Simulation summary

| Crystal | Space group | Method | Spin-splitting energy ΔE (VB) [meV] | α (VB spin splitting) [eV Å] | CB spin splitting [meV] | Conduction band spin splitting parameter α_c [eV Å] |
|---|---|---|---|---|---|---|
| Tl2CaGeCl6 | R-3, No. 148 | r2SCAN + SOC | 0.00 | 0.00 | 0.00 | 0.00 |
| C21H15NO3 | P-1 | r2SCAN + SOC | 0.00 | 0.00 | 0.00 | 0.00 |
| barium lanthanum fluoride Ba2LaF7 | P2_1/c, No. 14 | r2SCAN + SOC | 0.00 | 0.00 | 0.00 | 0.00 |
| La5O4(TeO3)2Cl3 | C2/m, No. 12 | r2SCAN + SOC | 0.00 | 0.00 | 0.00 | 0.00 |